When Cs2KMg2F7 (I4/mmm) is calculated with r²SCAN, the bulk modulus is 46 GPa.

We ran HSE on CuZn2InSe4 (I-42m) and found that its calculated least direct gap is 1.48 eV.

We ran r²SCAN on CaNi2P4 (Fddd) and found that its shear modulus is 48 GPa and its Young's modulus is 125 GPa.

When Mn2FeB2 (Cmmm) is calculated with r²SCAN, the density is 6.86 g/cm³, the energy above competing phases is 67 meV/atom, the cohesive energy is 5.01 eV/atom and the states at Fermi level is 0.42 per eV per atom.

We ran r²SCAN on Fe3Ir2 (C2/m) and found that its net magnetic moment is 0.00 μB/atom.

When a (1 1 0) slab of CON6 (Pnma) is calculated with r²SCAN+rVV10, the surface energy is 0.15 J/m2.

We ran r²SCAN on the (102) surface of LuNiC2 (Amm2) (no spin) and found that its surface energy is 1.80 J/m2.

We ran r²SCAN on LiBeAsO4 (I-4) and found that its shear modulus is 51 GPa and its Young's modulus is 124 GPa.

We ran r²SCAN on CsCl-type MgPd (Pm-3m) (spin-restricted) and found that its density is 6.91 g/cm³, its cohesive energy is 3.62 eV/atom and its states at Fermi level is 0.399 per eV per atom.

When Ti3CAs (Cmcm) is calculated with a learned potential, at 300 K with vibrations, on a structure that the potential relaxed and DFT didn't, the volume at 300 K with vibrations by a learned potential is 13.70 Å³ per atom.

We ran HSE on K2CuVS4 (Fddd) and found that its calculated least direct gap is 2.51 eV.

We ran r²SCAN+rVV10 on Sr4Bi2O (I4mm) and found that its formation energy is -1.74 eV/atom.

When a (1 0 0) slab of Y5Au2 (C2/c) is calculated with r²SCAN, the work function is 2.89 eV.

We ran r²SCAN on a (11-23) slab of Ho2Fe3Al (R-3m) and found that its work function is 3.45 eV.

When BaTe4O9 (C2/c) is calculated with GW (G₀W₀@HSE06), the calculated band gap is 5.35 eV.

When Cu2BeGeSe4 (I-4) is calculated with AFQMC on cohesion (against r²SCAN), the correction by AFQMC to the cohesive energy is 0.00 eV per atom.